r2SCAN gives a Cs2Li2CuGaS4(103) slab (space group Ibam) a surface energy of 0.42 J m-2.
r2SCAN gives the (10-10) facet of Cu3As (copper(I) arsenide) (space group P63/mmc) a work function Φ of 4.85 eV.
r2SCAN+rVV10 gives Ba6Hf3O10(O2)2 (space group C2/m) a net magnetic moment μ of 0.00 Bohr magnetons per atom.
r2SCANh predicts that Mg15HfBeSi15As24P8 (space group P1) has an average volume per atom of 22.6 Å^3/atom.
r2SCAN+U+rVV10 predicts that Co4(TeO6)(TeO3)2 (space group P-1) has an enthalpy of formation of -1.14 eV/atom.
HSEsol gives Cu16Hg8ThSi7Te32 (space group P-42m) a calculated density of 6.66 g/cm³ and an energy above the lowest-energy combination of other phases of 35 meV per atom.
r2SCAN predicts that TlSrPb2SnV3O12 (space group P-1) has a shear modulus μ of 18 GPa and an E of 44 GPa.
r2SCAN gives Mn5Pd2 (space group Immm) a calculated density of 7.84 g/cm³, an energy above the lowest-energy combination of other phases of 5 meV per atom, a cohesive energy of the solid of 3.78 eV/atom and a total DOS at the Fermi energy of 0.57 per eV per atom.
PBEsol predicts that ThZrBi (space group I4/mmm) has an average volume per atom of 27.3 Å^3/atom.
r2SCAN+rVV10 predicts that K9HC13O(OH)8 (space group P1) has a net magnetic moment μ of 0.00 Bohr magnetons per atom.
r2SCAN gives the (130) facet of SrCaSiO4 (strontium calcium orthosilicate) (space group Pnma) a surface energy of 1.07 J m-2.
HSE06 (on a learned potential's structures, which DFT didn't relax again where its forces were small, with any size correction from that potential's own relaxations, and in HSE06's lattice) gives Ca9Sc2O12 (space group C2/m) (remark: here with no correction for the supercell's size) a HSE06 diffusion barrier for interstitial copper along the most favourable path of 4.58 eV.
r2SCAN+rVV10, without spin-orbit coupling, averaged at 300 K, over all directions predicts that GaVI2Br (space group Cmcm) has an average effective mass of holes of 6.70 mₑ.
r2SCAN predicts that CoMnS2 (space group I-42d) has a net magnetic moment μ of 0.50 Bohr magnetons per atom.
HSE06 gives Pd8AsS (space group P-4) an enthalpy of formation of -0.35 eV/atom.
HSEsol gives LiCd5InS7 (space group Pm) a theoretical VBM–CBM gap of 2.03 eV.